DFT results

## gas-phase dissociative electron attachment e⁻ + CoMe(CO)3 → Co(CO)3 + CH3⁻
r2SCAN-D4//ωB97X-D3(BJ) results
remark: not checked against measurements; the double hybrid and the other functionals disagree; a ground state's spin is unsure
thermochemical threshold energy at 0 K: 1.81 eV

## gas-phase dissociative electron attachment e⁻ + CF3COMe → CF3C(O)CH2⁻ + H, parent molecule: 1,1,1-trifluoroacetone
CCSD(T)//ωB97X-D3(BJ) results
remark: not checked against measurements
thermochemical threshold energy at 0 K: 1.51 eV

## gas-phase dissociative ionization e⁻ + PhCOOH → C7H5O (SMILES O=[C]c1ccccc1) + OH⁺ + 2 e⁻, parent molecule: benzoic acid
r2SCAN-D4//ωB97X-D3(BJ) results
thermochemical threshold energy at 0 K: 17.53 eV

## gas-phase reaction e + CHFClI → CHFCl + I⁺ + 2e
B2GP-PLYP-D3(BJ)//ωB97X-D3(BJ) results
remark: this method's mean absolute error is over its lab check's limit
thermochemical threshold energy at 0 K: 12.27 eV